First-principles data

gaseous AgI, name: silver monoiodide by r2SCAN-D4//ωB97X-D3(BJ) (remark: not checked against measurements; includes a large, rough spin-orbit shift) → adiabatic ionization energy 8.68 eV
c-boron phosphide, substitutional Sb impurity at the P site (Sb_{P}), neutral, 1e20 defects/cm³ by PBEsol (partly with r2SCAN force constants) + T-matrix and Boltzmann transport (remark: the same calculation in r2SCAN missed its lab check) → relative lowering of the 300 K lattice thermal conductivity 69 %, thermal resistivity increment ΔW (300 K) 4.5 m K/kW
bare Ru(0001), bis(ethylcyclopentadienyl)ruthenium adsorbed on a full inhibitor layer of trichloro(propyl)silane (bound by Si(nPr)Cl3 → SiC3H7Cl* + 2 Cl*; 1.3 per nm²), 1.57 nm² cell by rev-vdW-DF2//r2SCAN+rVV10 (remark: not checked against measurements) → E_ads of the molecule (negative = bound) -1.33 eV
neutral Al atom interacting with a neutral Hf atom in vacuum, lowest electronic state found, positive if the Hf end is positive by scalar-relativistic r2SCAN → electric dipole moment at an internuclear distance of 0.6 Å 3.59 D, electric dipole moment at an internuclear distance of 0.7 Å 3.04 D, electric dipole moment at an internuclear distance of 0.8 Å 3.10 D, electric dipole moment at an internuclear distance of 0.9 Å 3.13 D, electric dipole moment at an internuclear distance of 1 Å 1.83 D, electric dipole moment at an internuclear distance of 1.1 Å 1.96 D
neutral H atom interacting with a neutral W atom in vacuum, lowest electronic state found by scalar-relativistic r2SCAN → energy of the HOMO with the atoms 1.3 Å apart -4.34 eV, energy of the HOMO with the atoms 1.4 Å apart -4.44 eV
amorphous Si4O5N2, one Xe atom, at one cell's bottleneck, in a ring of 7 Si, 2 N and 5 O atoms, centred 1.6 Å from the nearest atom of the undisturbed glass, closest contact Xe to O 2.56 Å by r2SCAN+rVV10 (remark: a learned potential made the glass) → distance covered in the barrier-crossing hop 6.0 Å, Δr_max of the glass atoms (initial to final state of the jump) 0.5 Å, energy barrier for that single jump from its higher-energy side at coarser settings 3.60 eV, activation energy for that single hop out of the deeper well (coarser computational settings) 4.71 eV
GaN (gallium nitride), F-H pair (F_{i}–H_{i}), charge +1, spin 1/2, about C1 symmetry, nucleus: Ga with 4 N at 1.93 to 1.96 Å, 4.32 Å from the atom with the most spin by DFT-HSE06 (remark: a lower, rearranged state exists; the isotropic part lacks core polarization) → ⁶⁹Ga isotropic hyperfine coupling 16.7 MHz, Ga-69 dipolar hyperfine constant A_dip (A∥ = A_iso + 2A_dip) 4.68 MHz
dissociation of adsorbed SiH3SiH2 into adsorbed SiH3 and SiH2 on the Si-terminated (112) surface of tetragonal WSi2 by r2SCAN+rVV10//rev-vdW-DF2 (remark: not checked against measurements) → ΔE_rxn (species adsorbed separately) -0.67 eV